First-principles data

Compound	Case	Theory	B-F distance [Å]	B-I distance (center to ligand) [Å]	F-B-I angle [degrees]	I-B-I angle [degrees]
gaseous BFI2	name: fluorodiiodoborane	ωB97X-D3(BJ)	1.313	2.111	119	122